DFT results

Q: What does GGA-PBEsol give for TlTh₂Te₆ (#71)?
A: The formation energy is -0.91 eV/atom.

Q: What does r2SCAN+U give for La₂NiCoO₆ (#2)?
A: The formation energy is -2.49 eV/atom.

Task: estimate the GGA-PBE result for BaBeAs₂ (#44).
Answer: density 5.29 g cm⁻³, E_compound − E_competing phases -8 meV per atom and E_coh 3.56 eV/atom

Q: What does r²SCAN give for ScZr₆In (#59)?
A: The formation energy is -0.14 eV/atom.

Q: What does r²SCAN give for Zr₂Ta₂Os₇Ga₃ (#166)?
A: The shear modulus is 114 GPa and the Young's modulus (Y) is 298 GPa.

Q: What does r2SCAN+D4 give for P2H4S2 (C2/c)?
A: The density is 1.53 g cm⁻³ and the E_compound − E_competing phases is 110 meV per atom.

Q: What does r2SCAN+rVV10 give for CsCoO2 (P212121)?
A: The cell volume per atom is 17.5 Å³ per atom.

Q: What does r²SCAN give for Ti₂VC₃ (#164)?
A: The density is 5.22 g cm⁻³, the E_compound − E_competing phases is 15 meV per atom, the E_coh is 6.99 eV/atom and the density of states at the Fermi energy is 0.35 per eV per atom.

Q: What does r2SCAN+rVV10 give for SrCu₃O₄ (#123)?
A: The density is 5.46 g cm⁻³, the E_compound − E_competing phases is 43 meV per atom and the E_coh is 4.56 eV/atom.

Q: What does r²SCAN give for RbLa₂AgSe₄ (#166)?
A: The cell volume per atom is 30.1 Å³ per atom.

Q: What does r²SCAN give for SrPd₂Ge₂ (#139)?
A: The bulk elastic modulus is 84 GPa.

Task: estimate the r²SCAN result for Li2CuF4 (C2/c).
Answer: formation energy -2.59 eV/atom

Q: What does HSE give for Ba₃MoO₆ (#2)?
A: The theoretical band gap Eg is 3.30 eV.

Q: What does r²SCAN give for NaCuSe (#194)?
A: The formation energy is -0.73 eV/atom.

Task: estimate the r²SCAN result for EuCoGa2 (Cmcm).
Answer: largest atom-resolved magnetic moment 6.74 Bohr magnetons, magnetisation μ0M 1.01 T and unsigned degree of spin polarisation at EF 48 %

Task: estimate the r2SCAN+rVV10 result for NaLu₂AuO₄ (#164).
Answer: net spin moment 0.00 μB per atom